DFT results

According to DFT-LDA, a substitutional Cl impurity at the Se site (ClSe) in MoSSe (P-6m2, hexagonal) (sublattice concentration 1/8) (remark: doubtful) has a net μ_spin per cell of 0.046 μ_B and a largest atomic spin magnetic moment of 0.010 μ_B.
According to DFT (PBEsol), Bi substituting for Se (site 3 of 3) in WSeS (P3m1) (16.7% Bi) (remark: doubtful) has a net μ_spin per cell of 0.225 μ_B and a largest atomic spin magnetic moment of 0.061 μ_B.
At the DFT (PBEsol) level, a substitutional vanadium impurity at the Mo site in wolframite-type manganese(II) molybdate (P2/c, monoclinic) (sublattice concentration 1/4) (remark: doubtful) shows a net μ_spin per cell of 0.078 μ_B and a largest atomic spin magnetic moment of 3.359 μ_B.
At the DFT (PBEsol) level, a substitutional Na impurity at the Mg site (NaMg) in ilmenite magnesium metastannate (sublattice concentration 1/8) shows a net μ_spin per cell of 0.999 μ_B and a largest atomic spin magnetic moment of 0.079 μ_B.
According to r2SCAN meta-GGA, a substitutional N impurity at the O site (NO) (4-fold site) in ordered Sn0.5Si0.5O2 (Cmmm, orthorhombic) (x_N = 6.25%) has a net μ_spin per cell of 0.999 μ_B.
According to DFT (PBEsol), a substitutional Fe impurity at the Ga site (FeGa) in ordered In0.75Ga0.25Te (I-42m, tetragonal) (sublattice concentration 1/4) (remark: doubtful: the moment doesn't fit the electron count, so bands are partly filled on this k-mesh) has a net μ_spin per cell of 4.185 μ_B and a largest atomic spin magnetic moment of 3.148 μ_B.
According to DFT (PBE), Sb substituting for Si in olivine-type Mn2SiS4 (Pnma) (1 in 4) (remark: not the ground state; doubtful: the moment doesn't fit the electron count, so bands are partly filled on this k-mesh) has a net μ_spin per cell of 38.77 μ_B and a largest atomic spin magnetic moment of 4.542 μ_B.
At the rev-vdW-DF2 level, a substitutional As impurity at the Te site (AsTe) in GaIn3TeSe3 (P3m1, trigonal) (sublattice concentration 1/4) (remark: doubtful) shows a net μ_spin per cell of 0.002 μ_B and a largest atomic spin magnetic moment of 0.000 μ_B.
According to r2SCAN meta-GGA, neutral H at an interstitial site (H_{i}) in Li5SbO5 (C2/m, monoclinic) (44-site supercell) (remark: doubtful: the moment doesn't fit the electron count, so bands are partly filled on this k-mesh) has a net μ_spin per cell of 0.885 μ_B and a largest atomic spin magnetic moment of 0.228 μ_B.
According to rev-vdW-DF2, a neutral H vacancy defect (VH) in brucite-type H2NiO2 (45-site supercell) has a net μ_spin per cell of 17 μ_B and a largest atomic spin magnetic moment of 1.565 μ_B.
According to DFT (PBEsol), a neutral Li-on-Ga antisite in LiGaS2 (P3m1) (36-atom cell) (remark: doubtful: the moment doesn't fit the electron count, so bands are partly filled on this k-mesh) has a net μ_spin per cell of 0.502 μ_B and a largest atomic spin magnetic moment of 0.190 μ_B.
According to r2SCAN meta-GGA, a neutral Zr interstitial (Zr_{i}) in beta-Zr2N2S (40-site supercell) (remark: doubtful) has a net μ_spin per cell of 0.161 μ_B and a largest atomic spin magnetic moment of 0.058 μ_B.